First-principles data

hydroxylated monoclinic HfO2(-111), with 2.3 terminal OH and 2.3 bridging OH per nm², surface Hf atom (bonded to 7 O; 1.5 Å below the adsorbate-free surface's top heavy atom) beside reacted Ta(NtBu)(NEt2)3 (turned into C16H40N4Ta (with H from the slab, on O)), coverage 0.57 per nm² by HSE06 ΔSCF on r2SCAN+rVV10 geometries (remark: its lab check passed, but had no case like this; its calibration, in a metal, may not carry over; other products may be lower; less sure for a transition metal in a compound) => Hf 4f7/2 BE (vs. E_vac of the adsorbate-free surface, one-point calibration to experiment) 21.11 eV